the reaction Co(iPr-amd)2* → Co(iPr-amd)* + iPr-amd* on Si-terminated CoSi2(111) precovered with 4.0 CH3 per nm², 1.49 nm² cell, iPr-amd: N,N'-diisopropylacetamidinate
functional: harmonic transition-state theory on optB88-vdW//rev-vdW-DF2
remark: the same calculation in rev-vdW-DF2 missed its lab check on clean surfaces' barriers; the surface itself rearranges; the program warned about an electronic state; a lower path may have been missed; DFT didn't follow the whole path; may be too fast, as any rise to the separated fragments isn't counted
log10 of the forward rate coefficient in s⁻¹ at 200 °C: -11.4
log10 of the forward rate coefficient in s⁻¹ at 300 °C: -8.0
log10 of the forward rate coefficient in s⁻¹ at 400 °C: -5.5
log10 of the reactive sticking coefficient at 300 °C, neglecting site blocking by the layer: -12.7

Al<sub>3</sub>Sc (space group No. 221), freestanding 3.07 nm (111) film, 13 atomic layers, with 3.5 O atoms/nm² adsorbed in an ordered layer on the top face, 300 K, current along [10-1]
functional: RPBE on rescaled r2SCAN geometries
remark: not checked against measurements
ballistic conductance per unit width: 14.2 G₀/nm
ballistic Landauer conductance per cross-sectional area G/A: 0.355 ×10¹⁵ S/m²
ballistic conductance per unit area relative to bulk: 0.632
(σ/τ)/(σ/τ)_bulk at equal constant τ: 0.425
G<sub>bal</sub>/G<sub>bal</sub>,clean along the same crystal direction: 0.943

η2-CuAl(001) (Al/Cu-terminated, axes b < c < a) with an adlayer of F atoms, 1.23 nm² cell
functional: rev-vdW-DF2
remark: the surface itself rearranges
work function at an adsorbate density of 6.5 nm⁻²: 5.78 eV
Δq<sub>Bader</sub> per adsorbate (mean, negative for electron gain) at 6.5 nm⁻²: -0.90 e

amorphous In-Ga-Zn oxide (In:Ga:Zn = 1:2:1), O atom (neighbours Ga at 1.87 Å (which has 4 O), Zn at 2.08 Å (4 O), In at 2.18 Å (6 O), In at 2.40 Å (6 O); 2.6 Å from the defect) at an O vacancy (charge +2; the missing O was bonded to 1 In and 2 Ga; nearest metals In at 2.4 Å, Ga at 2.4 Å, Zn at 2.7 Å, Zn at 2.8 Å and Zn at 3.0 Å)
functional: r2SCAN with a full core hole
remark: such values missed their lab check; a learned potential made the glass
ΔE<sub>onset</sub> (O K-edge XAS, relative to the same atom without the defect): -0.21 eV
O K-edge NEXAFS centroid shift referenced to the same atom without the defect: -0.30 eV

bare, unpassivated NiSi(010) (space group No. 62, Pnma setting, b shortest), Ta atom (bonded to 5 F, and to Ni of the surface) of intact adsorbed TaF5, coverage 0.89 per nm²
functional: PBEsol ΔSCF on r2SCAN+rVV10 geometries
remark: not checked against measurements; the thin slab distorts; the surface is metastable, as it has a lower form; partly dissociated, with a bond stretched by over 18%; at best metastable, as a reacted form is lower; less sure for a transition metal in a compound
shift in Ta 4f7/2 core ionisation energy (binding energy plus adsorbate-free surface work function) relative to tantalum attached to 5 F in TaF<sub>5</sub> gas: -4.66 eV

Ir(111) with a quarter monolayer of O adsorbed at fcc hollows in a (2×2) pattern, O atom (bonded to C; O-C 1.14 Å; one of 4 alike) of intact adsorbed dicobalt hexacarbonyl tert-butylacetylene, coverage 0.98 per nm²
functional: r2SCAN on r2SCAN+rVV10 geometries
remark: at best metastable, as a reacted form is lower
Q<sub>Bader</sub> of O (ground state): -1.13 e
full span of initial-state O 1s XPS shifts within the set of like atoms (highest − lowest): 0.06 eV

reaction of Pt(CH<sub>2</sub>CHCH<sub>2</sub>)<sub>2</sub> with CH<sub>3</sub>OH to form Pt(CH<sub>2</sub>CHCH<sub>2</sub>)(CH<sub>3</sub>O) and CH<sub>3</sub>CHCH<sub>2</sub> in the gas phase
functional: ωB97X-D3(BJ)
Δ<sub>r</sub>S(298 K, 1 bar): 37.9 J/(mol K)

bilayer of a-Al<sub>2</sub>O<sub>3</sub> on top of a-InGaZn<sub>4</sub>O<sub>7</sub>, Zn on Al's site (charge -1; 0.2 Å into the amorphous InGaZn4O7 from the interface; nearest its centre are Zn at 0.0 Å, O at 1.9 Å and O at 1.9 Å) in a stack
functional: PBEsol on HSE06 geometries
remark: atoms' shifts narrowly missed their lab check; one small model of the interface
initial-state O 1s core-electron binding energy shift (ΔCEBE) induced by the defect on one atom lying 1.9 Å from its centre, the lower in value of 2 classes at that radius: -0.61 eV
defect-induced chemical shift of the oxygen 1s binding energy (initial state, one atom, higher-valued of 2 environments at 1.9 Å from the defect centre): -0.32 eV
change in initial-state O 1s binding energy caused by the defect at one atom 2.1 Å from its centre: -0.43 eV
change in initial-state O 1s binding energy caused by the defect at one atom 2.2 Å from its centre: -0.42 eV
change in initial-state O 1s binding energy caused by the defect at one atom 2.4 Å from its centre: -0.70 eV
initial-state Al 2p core-electron binding energy shift (ΔCEBE) induced by the defect on one atom lying 2.9 Å from its centre, the lower in value of 2 classes at that radius: -0.60 eV

pristine m-HfO<sub>2</sub>(001), ordered monolayer of the phosphonic acid C6H2F5O3P (R-PO(OH)2 → RPO3H* + H*, R = pentafluorophenyl, H* on a surface anion), 3.79 molecules per nm², 2 per cell
functional: optB88-vdW on rev-vdW-DF2 geometries
remark: this kind of calculation missed its lab check; such changes were mostly too negative; the surface may rebuild to a lower form; protons moved, so the layer isn't quite the equation's product; includes a rearrangement of the surface
work function change upon coating (vacuum level shift, no band bending): -0.52 eV

RhAl (space group No. 221), vacancy-mediated migration of gallium, on Rh's site, paired with a vacancy of Rh
functional: RPBE on r2SCAN geometries
remark: the same calculation in r2SCAN missed its lab check; an upper bound
diffusion activation energy at constant vacancy concentration: 2.90 eV

step ZrHF<sub>3</sub>* + H* -> ZrF<sub>3</sub>* + H<sub>2</sub>* over Al-terminated D0₂₃ ZrAl<sub>3</sub>(110)
functional: harmonic transition-state theory on rev-vdW-DF2
remark: this method missed its lab check on barriers; the saddle is mainly another motion than the bond's breaking
log10(k<sub>f</sub>/s⁻¹) at 200 °C, per site at unit coverages: -0.1
log10(k<sub>f</sub>/s⁻¹) at 300 °C, per site at unit coverages: 2.6
log10(k<sub>f</sub>/s⁻¹) at 400 °C, per site at unit coverages: 4.5
base-10 logarithm of the per-site reverse rate constant in s⁻¹ at 300 °C and unit coverages: 7.7

ZrO<sub>2</sub> (polar orthorhombic Pca2₁) doped with Ga on 12.5% of the cation sublattice and charge-balanced by vacancies on 3.12% of O sites, clamped to the polar phase's (001) plane at 0% biaxial strain, in its own lowest orientation, one quasi-random Zr28Ga4O62 cell
functional: r2SCAN+rVV10
remark: not checked against measurements; the best-oriented polar phase is strongly distorted
pseudocubic lattice parameter, shortest axis: 5.043 angstrom
intermediate pseudo-cubic cell parameter: 5.078 angstrom
longest pseudocubic axis: 5.262 angstrom

acetic acid adsorbed on bare 4H-SiC(11-20), coverage 0.93 per nm², intact
functional: r2SCAN+rVV10
remark: at best metastable, as a reacted form is lower in r2SCAN+rVV10
deformation energy of the surface: 0.88 eV
deformation energy of the adsorbate: 3.09 eV
interaction energy (E<sub>int</sub>) of the distorted fragments, adsorbate and surface: -6.32 eV
nonlocal correlation contribution to the adsorption energy (dispersion): -0.34 eV

single layer of SnS-type SnSiSeTe with Si and Te in the upper sublayer and Sn and Se in the lower sublayer, uniform polarization reversal at fixed lattice, at the transition state
functional: r2SCAN+rVV10
remark: not checked against measurements
Sn-Te distance for Sn with 5 neighbors: 2.86 angstrom
d<sub>min</sub>(Sn–Se) for Sn with CN = 5: 2.89 angstrom
largest Sn-Se separation within the 5-atom coordination shell of Sn: 3.19 angstrom
Si-Se distance for Si with 5 neighbors: 2.40 angstrom
d<sub>min</sub>(Si–Te) for Si with CN = 5: 2.86 angstrom
largest Si-Te separation within the 5-atom coordination shell of Si: 3.25 angstrom

ZrC (space group Fm-3m), Li migration by the vacancy mechanism, on Zr's site, paired with a vacancy of Zr
functional: RPBE on r2SCAN geometries
remark: not checked against measurements; activation energies built on it missed their lab check
migration energy for three-dimensional diffusion: 4.67 eV
energy of the highest solute–vacancy exchange transition state above the lowest-energy solute–vacancy pair: 3.99 eV

amorphous In-Ga-Zn oxide (In:Ga:Zn = 1:3:6), O atom (bonded to 1 Ga and 3 Zn; 3.29 Å from the defect) at an O vacancy (charge +2; the missing O was bonded to 4 Zn; nearest metals Zn at 2.1 Å, Zn at 2.6 Å, Zn at 2.8 Å, Zn at 2.9 Å and Ga at 3.5 Å)
functional: r2SCAN meta-GGA
remark: not checked against measurements; a learned potential made the glass; without the cell's charged background, about 0.2 eV higher per unit of positive charge; with the core hole its sign may differ
O 1s binding energy shift without final-state effects, relative to the O average in the defect-free film: -0.19 eV
ΔE<sub>B</sub>(O 1s, initial state) with respect to the same site in the defect-free cell: 0.31 eV